Simulation summary

Calculations on a manganese atom occupying an iron lattice site in L21 TaFe2Al (1 in 16) with revTPSS yield a computed widest gap near the Fermi level of 0.380 eV and a computed gap between filled and empty levels of 0.000 eV.

With MACE-MPA-0 (machine-learned potential), we obtain for neutral hydrogen in an interstitial position in TaSi2 in P3_112 (27-atom cell, Ta-rich) a formation energy of 0.92 eV.

Calculations on a (101)-oriented surface of α-cristobalite-like CO2 (9.9 Å film) with DFT (LDA) yield an ionization energy of 9.70 eV.

Calculations on a (100)-oriented surface of ordered InAs0.8Sb0.2 in I-4m2 (4.4 Å film) with DFT (LDA) (remark: doubtful: it includes the strain energy of another functional's geometry) yield a surface energy of 0.53 J/m2.

Calculations on an indium atom occupying a lead lattice site in PbSnSe2 in R-3m (1 in 7) with WC yield a computed gap between filled and empty levels of 0.000 eV.

Calculations on Sr2Pt3O8 in R-3m with DFT-PBE yield a mean electron effective mass of 2.08 m_e.

Calculations on VSnS4 in C2/m with DFT-HSE06 yield a net magnetic moment of 0.17 μB/atom.

Calculations on a germanium atom occupying an arsenic lattice site (next to 1 Al and 3 Ga) in Ga2AlSbAs2 in Cm (8.33% Ge) with DFT-r2SCAN yield a computed widest gap near the Fermi level of 0.923 eV and a computed gap between filled and empty levels of 0.000 eV.

Calculations on a (11-20)-oriented surface of Li3InGa in R3m (4.5 Å film) with DFT-PBEsol yield a work function of 3.49 eV.

With MACE-MPA-0 (machine-learned potential), we obtain for BiAs3Al4O12 in R3m a formation energy of -2.16 eV/atom.

With DFT-r2SCAN, we obtain for NaCrSe2 in R-3m a largest spin moment on one atom of 3.181 μB. In the lab, it shows an ordered moment of 2.3 μB (for Cr, neutron diffraction).

Calculations on SnSi in R3m with DFT-PBEsol yield a volume of 26.7 Å³/atom.

Calculations on the (10-10) surface of wurtzite SiGe in P63mc (10.2 Å film, hydrogen-capped) with DFT-PBEsol yield an electron affinity of 3.65 eV.

With rev-vdW-DF2, we obtain for a neutral Al-on-Ga antisite (site 3 of 3) in Ga3Al2N5 in Cm (30-atom cell, from the pure elements) (remark: doubtful: it includes the strain energy of another functional's geometry) a formation energy of -2.11 eV.

Calculations on neutral antisite niobium on the lead sublattice in Pb2AlNbO6 in Pm (30-atom cell, from the pure elements) with DFT-PBEsol yield a formation energy of 0.79 eV.

With DFT-PBEsol, we obtain for MnP-type PdSi in Pnma a density of states within about 0.2 eV of the Fermi level of 0.287 states/eV per atom.